DFT results

Crystal	Space group	Case	Functional	Result
KBaCu2Sb2	P21/c	(11-2) surface plane	r²SCAN+rVV10	work function 3.7 eV
GaAl7N8	Cm	-	DFT-HSE06	volume 10 Å³ per atom